First-principles data

With r2SCAN ΔSCF on HSE06 geometries, we obtain for an O atom (bonded to 3 Al at 1.82 to 2.13 Å and 1 In at 2.13 Å; bonded to the added In; 4.0 Å into the amorphous Al2O3 from the interface) at In on Al's site (charge 0; 5.1 Å into the amorphous Al2O3 from the interface) in a stack of amorphous InGaZnO4 with an amorphous Al2O3 overlayer (remark: atoms' shifts narrowly missed their lab check; one small model of the interface) an O 1s core-level shift with respect to the mean binding energy in the interior of a-Al2O3 without the defect of 0.59 eV.

Calculations on a surface O atom (bonded to H and 2 Al, and to Zr of the adsorbate; level with the adsorbate-free surface's top heavy atom) beside the adsorbed product of the step O-H* + O-ZrCl3* → (O)2ZrCl2* + HCl (earlier: ZrCl4 binds at O-H and loses Cl as HCl) on hydroxylated (0001) surface of α-Al2O3 with a bridging OH density of 15.3 nm⁻² (0.73 nm⁻² coverage) with HSE06 ΔSCF on r2SCAN+rVV10 geometries (remark: its lab check passed, but had no case like this; the product may have lower forms) yield a XPS chemical shift of O 1s from the substrate component of 2.17 eV.

Calculations on an O atom (bonded to 1 Si at 1.67 Å and 1 Al at 1.77 Å with an angle of 127°; 2.3 Å from the defect's centre; 0.9 Å into the amorphous Al2O3 from the interface at the Si face (0001) of 4H-SiC) at an O vacancy (charge +2; 2.9 Å into the amorphous Al2O3 from the interface at the Si face (0001) of 4H-SiC) in a stack of Al2O3 on 4H-SiC(0001) with r2SCAN ΔSCF on HSE06 geometries (remark: atoms' shifts narrowly missed their lab check; one small model of the interface; includes a wider rearrangement of the stack; atoms move off their sites) yield an O 1s core-level shift with respect to the mean binding energy in the interior of a-Al2O3 without the defect of -0.51 eV.

With PBEsol ΔSCF on HSE06 geometries, we obtain for an O atom (bonded to 4 Hf at 2.10 to 2.24 Å; 3.1 Å from the defect's centre; 2.6 Å into the monoclinic HfO2 from the interface) at an O vacancy (charge +2; 0.8 Å into the monoclinic HfO2 from the interface) in a stack of layer of (001)-oriented m-HfO2 with an amorphous SiO2 underlayer (remark: atoms' shifts narrowly missed their lab check; one small model of the interface) an O 1s CLS vs. the same atom with the defect absent of 0.80 eV, an O 1s core-level shift in the initial-state approximation, with respect to the same atom in the absence of the defect of 0.77 eV and a final-state component of the O 1s CLS vs. the same atom in the defect-free cell of 0.03 eV.

Calculations on an O atom (of a hydroxyl; neighbours Ga at 1.98 Å (which has 4 O), In at 2.24 Å (5 O), In at 2.31 Å (6 O); H at 1.031 Å; 1.03 Å from the defect) at interstitial H (charge +1; as a hydroxyl; nearest metals In at 2.6 Å, In at 2.7 Å, Ga at 2.7 Å, In at 2.8 Å and In at 3.0 Å) in amorphous indium gallium zinc oxide with an atomic ratio of In:Ga:Zn = 2:1:2 with HSE06 ΔSCF on r2SCAN geometries (remark: a learned potential made the glass; without the cell's charged background, about 0.2 eV higher per unit of positive charge) yield an oxygen 1s core-level binding energy minus its mean value in the film without defects of 1.29 eV.

Calculations on an O atom (bonded to 1 H at 0.98 Å and 2 Al at 1.78 to 1.94 Å; bonded to the added H; 1.1 Å into the amorphous Al2O3 from the interface) at a regular Sn-Al bond with added H (charge +1; 0.3 Å into the SnO from the interface) in a stack of amorphous Al2O3 film on SnO(001) with HSE06 ΔSCF on HSE06+D3(BJ) geometries (remark: atoms' shifts narrowly missed their lab check; one small model of the interface; the passivant doesn't stay bonded at the defect; the named bond stays whole, and another breaks) yield an O 1s CLS vs. the same atom with the defect absent of 1.86 eV.

Calculations on Sn(Hf)-Ta(Hf) in baddeleyite-type HfO2 (charge -1, atom: O with 1 Ta at 1.90 Å, 1 Hf at 2.14 Å and 1 Sn at 2.32 Å, 1.9 Å from the defect) with HSE06 ΔSCF on r2SCAN geometries (remark: such values missed their lab check) yield an O 1s core-level shift relative to the same site in the perfect crystal of -0.01 eV and an O 1s core-level binding energy shift relative to the average over O sites in the perfect crystal of -0.27 eV.

Calculations on an O atom (bonded to 2 Si at 1.63 to 1.64 Å with an angle of 151°; 2.0 Å from the defect's centre; 0.1 Å into the Si from the Si/SiO2 interface at the channel's lower face) at a Si dangling bond (backed by two Si and one O) with added F (charge 0; at the Si/SiO2 interface at the channel's lower face) in a stack of HfO2 over a SiO2 interlayer on Si(001) (model 2) with HSE06 ΔSCF (remark: atoms' shifts narrowly missed their lab check; one small model of the interface) yield an O 1s CLS vs. the same atom with the defect absent of 0.16 eV.

With PBEsol ΔSCF on r2SCAN+rVV10 geometries, we obtain for an O atom (in OH; bonded to H, and to 3 Ta of the surface; one of 2 alike) of reacted H2O2 (split into 2 × OH (on Ta)) on clean (110) surface of tantalum (0.81 nm⁻² coverage) (remark: not checked against measurements; other products may be lower) a vacuum-referenced O 1s binding-energy shift ΔE_b (adsorbate-free work function φ added) from O attached to H and O in gaseous H2O2 of -3.19 eV.

Calculations on an O atom (neighbours Ga at 1.85 Å (which has 5 O), Ga at 1.87 Å (4 O), Ga at 1.95 Å (5 O); 2.57 Å from the defect) at an O vacancy holding one H (charge -1; as H on metal; the missing O was bonded to 3 Ga; nearest metals Ga at 1.7 Å, Ga at 1.7 Å, Ga at 2.0 Å, Ga at 3.3 Å and Ga at 3.3 Å) in amorphous Ga2O3 with r2SCAN ΔSCF (remark: not checked against measurements; a learned potential made the glass; metals trap two of the electrons; without the cell's charged background, about 0.2 eV higher per unit of positive charge) yield an oxygen 1s core-level binding energy minus its mean value in the film without defects of -0.11 eV.

With HSE06 ΔSCF on r2SCAN geometries, we obtain for an O atom (neighbours In at 2.06 Å (which has 6 O), In at 2.06 Å (7 O), In at 2.08 Å (6 O)) in a-In-Ga-O (cation ratio In:Ga = 2:1) (non-defective cell, melt-quench realization 7) (remark: not checked against measurements; a learned potential made the glass) an oxygen 1s core-level binding energy minus its mean value in the film without defects of -0.57 eV.

With r2SCAN ΔSCF on r2SCAN+rVV10 geometries, we obtain for an O atom (bonded to C, and to Ti of the surface) of intact adsorbed acetylacetone (enol) on fluorinated anatase TiO2 (101), terminal F density 5.2 nm⁻², bridging F density 5.2 nm⁻² (0.86 nm⁻² coverage) (remark: not checked against measurements; a bond of the surface opens) a ΔBE(O 1s) relative to gas-phase acacH (O bonded to C) of 1.36 eV, an initial-state part of the O 1s shift (relative to O bonded to C in gaseous Hacac) of 2.99 eV and a final-state part of the O 1s core-level shift relative to O bonded to C in gas-phase Hacac of -1.63 eV.

With PBEsol ΔSCF on r2SCAN+rVV10 geometries, we obtain for an O atom (bonded to 3 Ir of the surface) of the adsorbed product of the step OMe* → O* + CH3* (earlier: OMe is adsorbed alone) on clean (111) surface of iridium (0.98 nm⁻² coverage) (remark: not checked against measurements; the product may have lower forms) a core-level O 1s binding-energy shift (relative to O bonded to H and C in gaseous MeOH, after adding the adsorbate-free surface's work function) of -3.05 eV.

Calculations on an O atom (bonded to 3 Zr at 2.03 to 2.19 Å; 2.3 Å from the defect's centre; 1.5 Å into the amorphous ZrO2 from the interface) at an O vacancy (charge 0; 0.1 Å into the amorphous Al2O3 from the interface) in a stack of amorphous Al2O3 with an amorphous ZrO2 overlayer with r2SCAN ΔSCF on HSE06 geometries (remark: atoms' shifts narrowly missed their lab check; one small model of the interface) yield an O 1s core-level shift with respect to the mean binding energy in the interior of a-ZrO2 without the defect of -0.40 eV.

With r2SCAN ΔSCF on HSE06 geometries, we obtain for an O atom (bonded to 2 Si at 1.61 to 1.62 Å with an angle of 153°; 2.5 Å from the defect's centre; 4.9 Å into the amorphous SiO2 from the other interface) at an O vacancy (charge 0; 5.5 Å into the amorphous SiO2 from the interface) in a stack of SiO2/Si0.75Ge0.25(110) strained to Si (remark: atoms' shifts narrowly missed their lab check; one small model of the interface) an O 1s CLS vs. the same atom with the defect absent of -0.12 eV.

With HSE06 ΔSCF on r2SCAN geometries, we obtain for an O atom (neighbours Ga at 1.82 Å (which has 4 O), Zn at 1.87 Å (4 O), Zn at 2.02 Å (4 O); 3.33 Å from the defect) at an O vacancy holding one H (charge -1; as H on metal; the missing O was bonded to 3 Ga; nearest metals Ga at 1.2 Å, Ga at 1.8 Å, Ga at 2.8 Å, Ga at 2.9 Å and Zn at 3.5 Å) in a-Ga-Zn-O (cation ratio Ga:Zn = 2:1) (remark: not checked against measurements; a learned potential made the glass; metals trap two of the electrons; without the cell's charged background, about 0.2 eV higher per unit of positive charge) an oxygen 1s core-level binding energy minus its mean value in the film without defects of -0.81 eV.